## WSi2/CdTe(001) interface
r²SCAN with HSE06 band edges results
remark: this method failed a lab check: a barrier's change between two contacts on one III–V crystal; this method failed a lab check: a barrier's change between two nitrides or other such compounds on Si or Ge
electron barrier height: 0.287 eV
hole barrier height: 0.956 eV

## MoP2(010)/Ca4Sb2O(001) stack
r²SCAN+rVV10 with HSE06 band edges results
remark: this method failed a lab check: a barrier's change between two metals on one substrate
electron barrier height: 1.04 eV
hole barrier height: 0.327 eV

## Pm-3m NbIr3(111) on R-3m MgB9N(0001)
r²SCAN+rVV10 with HSE06 band edges results
remark: this method failed a lab check: a barrier's change between two metals on one substrate
electron barrier height: 1.32 eV
hole barrier height: 1.03 eV

## Fm-3m LaTe(100) on P4/nmm PbClF(001)
r²SCAN+rVV10 with HSE06 band edges results
remark: this method failed a lab check: a barrier's change between two metals on one substrate
electron barrier height: -0.152 eV
hole barrier height: 4.44 eV